compound & symmetry & functional & remark & energy of mixing from Zr6MnZn5 and Hf6MnZn5 in the Immm structure [meV/atom] \\
\hline
Hf4MnZn5Zr2 & Cm & HSE & doubtful: it includes the strain energy of another functional's geometry & 0.321 \\